Computed values

[PBEsol on r²SCAN+rVV10 geometries] a free-standing (100) film of 6 cation layers cut from polar orthorhombic (Pca21) ZrO2, polar axis c, 1×2 cell, bare, doped with 1 Sr for Zr and 1 O vacancy per 51 Å² cell, dopants in the outermost cation layer (remark: not checked against measurements): solution energy (taking up rock-salt SrO and giving off monoclinic ZrO2) = -0.750 eV per Sr, change on doping in the vacuum-level step (face near the dopants minus far face) = -1.17 eV
[LDA on r²SCAN+rVV10 geometries] freestanding (001)-oriented Hf0.5Zr0.5O2 thin film 6 cation layers thick, cut from the ferroelectric orthorhombic Pca2_1 phase, polar axis c, Hf and Zr in alternate planes, 1×2 cell, with 2 × (OH⁻ added on the positive face and H⁺ added on the negative face), doped with 1 Sr for Hf and 1 O vacancy per 53 Å² cell, dopants in the middle layers (remark: not checked against measurements; the doped film is only metastable): solution energy (taking up rock-salt SrO and giving off monoclinic HfO2) = -0.033 eV per Sr